DFT results

1. LaY₃O (space group P4/mmm): BEEF-vdW (remark: doubtful: the cell and its end members may not have kept one structure) enthalpy of mixing ΔH_mix from the Pm3̄m end members La₄O and Y₄O -19.35 meV per atom